DFT results

compound, space group, method, volume [Å³ per atom]
CdPSeTe2, "C2/m, no. 12", PET-OMat-S+D3(BJ) (machine-learned potential), 28